Within r2SCAN, Gd4Al4O11 (Pm) is found to have an elastic stiffness constant C46 of 0.3 GPa.
Within HSE06, BaYAuSe3 (No. 63) is found to have a calculated bandgap of 1.9 eV.
ZnNi2AsO6 (P1) was studied in r2SCAN+U, where its elastic stiffness constant C44 equals 61.8 GPa, its elastic stiffness constant C55 equals 50.0 GPa, its elastic stiffness constant C66 equals 97.4 GPa, its elastic stiffness constant C14 equals 8.8 GPa, its elastic stiffness constant C15 equals 1.7 GPa and its elastic stiffness constant C16 equals -8.8 GPa.
V2CoGa (No. 123) was studied in r2SCAN, where its Ga 4p orbital occupancy per atom equals 2.7 and its DOS-weighted average of E − E_F over occupied Ga 4p states equals -3.28 eV.
Ca2La4Sb3N2 (No. 139) was studied in r2SCAN+rVV10, where its E_f equals -1.4 eV atom⁻¹.
TaNbMoMn (No. 216) was studied in r2SCAN, where its Fermi-level DOS including spin-orbit effects equals 0.38 per eV per atom.
Within r2SCAN shifted to the HSE06 gap+SOC, LiCa2BiSe4 (P2/m) is found to have a calculated onset–gap separation (E_onset − E_gap) of 0.20 eV, a direct optical absorption onset E_onset at 10 μm⁻¹ of 2.21 eV, an α_dir(589 nm) of 6.3 per μm and an ideal solar cell efficiency for a 0.5 μm thick absorber with direct absorption only of 24.2 %.
Within r2SCAN, Ca2CoIrN2 (No. 47) is found to have an E_f of -0.7 eV atom⁻¹.
aktashite (Cu6Hg3As4S12) was studied in r2SCAN, where its mean atoms-in-molecules (AIM) basin volume for Cu equals 13.7 Å^3, its mean atoms-in-molecules (AIM) basin volume for Hg equals 23.8 Å^3, its mean atoms-in-molecules (AIM) basin volume for As equals 20.7 Å^3 and its mean atoms-in-molecules (AIM) basin volume for S equals 22.9 Å^3.
Y2Co4GaGe3 (No. 115) was studied in r2SCAN, where its DOS at the Fermi level equals 0.71 per eV per atom.
Ba4SrSn3O12 (No. 229) was studied in r2SCAN, where its elastic stiffness constant C11 equals 229 GPa, its elastic stiffness constant C12 equals 59.1 GPa and its elastic stiffness constant C44 equals 41.5 GPa.
C23H13NO2 (P21/m) was studied in HSE06, where its calculated bandgap equals 2.3 eV.
Within r2SCAN+SOC, C6H7ClN2O2 (P-1) is found to have a VB spin splitting of 0.00 meV, a coefficient α of the SOC-induced valence-band spin splitting of 0.00 eV Å, a spin splitting Δ_CB of 0.00 meV and a k-linear conduction-band spin-splitting coefficient of 0.00 eV Å.
SbSe2 (R-3m) was studied in r2SCAN+rVV10, where its mean Bader charge on antimony atoms equals 1.09 e and its mean Bader charge on selenium atoms equals -0.55 e.
C10H11NO4S (No. 2) was studied in r2SCAN+rVV10, where its atomic volume equals 10 Å3/atom.
(C4H8O2S2)(C4H6O4) (No. 2) was studied in r2SCAN+rVV10, where its valence-band separation E_v1 − E_v2 equals 0.01 eV.